{"formula": "orthorhombic Mg₃Mn₂O₈", "sg": "Cmce", "case": "for T = 600 K", "xc": "r2SCAN+U", "frequency below which heat is carried in 100 nm grains (50%) [cm-1]": 94, "frequency below which heat is carried in 100 nm grains (90%) [cm-1]": 257}